Computed values

| compound | space group | case | functional | remark | ω_max(Γ) [cm^-1] |
|---|---|---|---|---|---|
| Ca2H2BrI | P4mm | - | DFT (PBEsol) | without LO-TO splitting | 981 |
| hcp elemental iron | - | +0.75% biaxial strain in the (11-20) plane | DFT (PBEsol) | without LO-TO splitting | 327 |